Simulation summary

Fe<sub>3</sub>VO<sub>6</sub> (space group Ibca) was studied in r²SCAN+U, where its crystal density equals 5.01 g cm⁻³ and its energy relative to competing phases equals 32 meV atom⁻¹.
Within r²SCAN, Ba<sub>3</sub>LaCuAs<sub>4</sub> (space group P2<sub>1</sub>/m) is found to have a crystal density of 5.32 g cm⁻³, an energy relative to competing phases of 76 meV atom⁻¹ and a crystal binding energy relative to isolated atoms of 4.04 eV atom⁻¹.
Within r²SCAN+rVV10, ZnTiSb<sub>2</sub>O<sub>6</sub> (space group I-42d) is found to have a crystal density of 4.99 g cm⁻³, an energy relative to competing phases of 75 meV atom⁻¹ and a crystal binding energy relative to isolated atoms of 4.93 eV atom⁻¹.
Within r²SCAN+U, lithiated spinel lithium cobalt oxide is found to have a crystal density of 5.13 g cm⁻³ and an energy relative to competing phases of -56 meV atom⁻¹. Measurements on LiCoO2 (α-NaFeO2 type, R-3m) find a density of 5.2 g/cm³ (theoretical (fully dense) value).
Within r²SCAN, Ca<sub>2</sub>GaSnN<sub>3</sub> (space group P2<sub>1</sub>/c) is found to have a crystal density of 4.94 g cm⁻³, an energy relative to competing phases of 61 meV atom⁻¹ and a crystal binding energy relative to isolated atoms of 4.23 eV atom⁻¹.
Within r²SCAN+U+rVV10, Cs<sub>3</sub>MnI<sub>6</sub> (space group P2<sub>1</sub>/c) is found to have a crystal density of 4.28 g cm⁻³ and an energy relative to competing phases of 100 meV atom⁻¹.
Within r²SCAN+rVV10, LaZrF<sub>7</sub> (space group C2/m) is found to have a crystal density of 4.79 g cm⁻³ and a crystal binding energy relative to isolated atoms of 5.94 eV atom⁻¹.
MgZrSnO4 (space group Pc) was studied in r²SCAN+rVV10, where its crystal density equals 5.21 g cm⁻³, its energy relative to competing phases equals 83 meV atom⁻¹ and its crystal binding energy relative to isolated atoms equals 6.07 eV atom⁻¹.
Within r²SCAN, BaTi<sub>5</sub>Al<sub>3</sub> (space group P4/nmm) is found to have a crystal density of 3.93 g cm⁻³, an energy relative to competing phases of 116 meV atom⁻¹, a crystal binding energy relative to isolated atoms of 4.24 eV atom⁻¹ and a DOS at E<sub>F</sub> of 0.55 per eV per atom.
Within r²SCAN, Ta5Sn4 (space group P4/m) is found to have a crystal density of 12.31 g cm⁻³, a crystal binding energy relative to isolated atoms of 5.71 eV atom⁻¹ and a DOS at E<sub>F</sub> of 0.545 per eV per atom.
BaMg<sub>4</sub>O<sub>5</sub> (space group I-4) was studied in r²SCAN, where its crystal density equals 3.81 g cm⁻³, its energy relative to competing phases equals 209 meV atom⁻¹ and its crystal binding energy relative to isolated atoms equals 5.04 eV atom⁻¹.
ZnTi4N3 (space group P63/mmc) was studied in r²SCAN, where its crystal density equals 5.53 g cm⁻³, its energy relative to competing phases equals 26 meV atom⁻¹, its crystal binding energy relative to isolated atoms equals 5.87 eV atom⁻¹ and its DOS at E<sub>F</sub> equals 0.53 per eV per atom.
Within r²SCAN+rVV10, Sr<sub>3</sub>MgAs<sub>6</sub>O<sub>18</sub>I<sub>2</sub> (space group P3) is found to have a crystal density of 4.51 g cm⁻³, an energy relative to competing phases of 56 meV atom⁻¹ and a crystal binding energy relative to isolated atoms of 4.57 eV atom⁻¹.
In<sub>6</sub>B (space group Cm) was studied in r²SCAN, where its crystal density equals 6.43 g cm⁻³, its crystal binding energy relative to isolated atoms equals 2.90 eV atom⁻¹ and its DOS at E<sub>F</sub> equals 0.17 per eV per atom.
Sc6MnNi (space group Amm2) was studied in r²SCAN, where its crystal density equals 3.78 g cm⁻³, its energy relative to competing phases equals 33 meV atom⁻¹, its crystal binding energy relative to isolated atoms equals 4.13 eV atom⁻¹ and its DOS at E<sub>F</sub> equals 0.93 per eV per atom.
Au<sub>3</sub>Ru<sub>2</sub>Mo<sub>3</sub>O<sub>15</sub> (space group P3) was studied in r²SCAN, where its crystal density equals 7.50 g cm⁻³ and its crystal binding energy relative to isolated atoms equals 4.91 eV atom⁻¹.
Within r²SCAN+U, α-quartz-type FePO<sub>4</sub> is found to have a crystal density of 3.02 g cm⁻³ and an energy relative to competing phases of 16 meV atom⁻¹. Measurements on it find a density of 3.05 g/cm³ (α, trigonal, 298 K, average of several determinations, X-ray crystal structure).
Within r²SCAN+U, Ba<sub>3</sub>VO<sub>5</sub> (space group I4/mcm) is found to have a crystal density of 5.74 g cm⁻³ and an energy relative to competing phases of -7 meV atom⁻¹.
CaYCuO<sub>3</sub> (space group P2<sub>1</sub>/m) was studied in r²SCAN, where its crystal density equals 4.65 g cm⁻³ and its crystal binding energy relative to isolated atoms equals 5.84 eV atom⁻¹.
Within r²SCAN, Co<sub>2</sub>GeAs (space group P-6m2) is found to have a crystal density of 8.05 g cm⁻³, an energy relative to competing phases of 248 meV atom⁻¹, a crystal binding energy relative to isolated atoms of 3.97 eV atom⁻¹ and a DOS at E<sub>F</sub> of 0.56 per eV per atom.
Within r²SCAN+rVV10, Tm<sub>5</sub>Os<sub>2</sub>Te<sub>2</sub> (space group Cmce) is found to have a crystal density of 10.99 g cm⁻³ and a DOS at E<sub>F</sub> of 0.33 per eV per atom.
Bi<sub>2</sub>I (space group Cmcm) was studied in r²SCAN+rVV10, where its crystal density equals 7.79 g cm⁻³, its crystal binding energy relative to isolated atoms equals 2.37 eV atom⁻¹ and its DOS at E<sub>F</sub> equals 0.153 per eV per atom.
Sn<sub>2</sub>SiO<sub>4</sub> (space group P2/c) was studied in r²SCAN+rVV10, where its crystal density equals 5.39 g cm⁻³, its energy relative to competing phases equals 62 meV atom⁻¹ and its crystal binding energy relative to isolated atoms equals 5.39 eV atom⁻¹.
Within r²SCAN-L, Ti3VN4 (space group Pm-3m) is found to have a crystal density of 5.53 g cm⁻³ and a DOS at E<sub>F</sub> of 0.32 per eV per atom.